* SnSi4C5 (space group P3m1), -1% uniaxial strain along [1-100]: PBE direction-averaged hole mass m_h (harmonic mean) 0.597 m_e, E_strain 1.460 meV per atom, uniaxial stress (tension positive) -3.836 GPa
* silver antimony sulfide (space group R3m): PBE direction-averaged hole mass m_h (harmonic mean) 0.645 m_e, G_H 15.40 GPa, Young's modulus (Voigt–Reuss–Hill average) 42.32 GPa, single-crystal elastic constant C11 74.29 GPa, single-crystal elastic constant C12 34.71 GPa
* WMo2S4Se2 (space group P3m1): rev-vdW-DF2 direction-averaged hole mass m_h (harmonic mean) 0.950 m_e
* Y3BiO4Se2 (space group Amm2), +1% biaxial strain in the (010) plane: PBE (remark: doubtful: the k-points may have missed a band edge, or a crossing of bands) direction-averaged hole mass m_h (harmonic mean) 0.717 m_e
* ordered Hf0.25Ti0.75O2 (space group C2/m), +3% uniaxial strain along [010]: GFN1-xTB (tight binding) direction-averaged hole mass m_h (harmonic mean) 0.797 m_e, E_strain 6.487 meV per atom, uniaxial stress (tension positive) 6.872 GPa
* lead selenide, free-standing 2D crystal, -1% uniaxial strain in its plane, at right angles to a shortest lattice vector: r2SCAN direction-averaged hole mass m_h (harmonic mean) 0.143 m_e, E_strain 0.566 meV per atom, in-plane uniaxial stress (+ tensile, − compressive) -0.347 N/m
* γ-copper(I) bromide (space group F-43m), -1% biaxial strain in the (111) plane: PBEsol direction-averaged hole mass m_h (harmonic mean) 0.366 m_e, E_strain 1.336 meV per atom, mean in-plane stress (negative in compression) -0.730 GPa; vs experimental value: unstrained CuBr (F-43m): hole mass 1.4 m_e (weighted average)
* BiSbTe3 (space group Cc): PBE (remark: doubtful: the gap is so narrow that the bands may be inverted) direction-averaged hole mass m_h (harmonic mean) 0.567 m_e; vs experimental value: BiSbTe3 (R-3m): hole mass 0.14 m_e (single crystal, cyclotron mass, p-type metallic sample, Shubnikov-de Haas oscillations)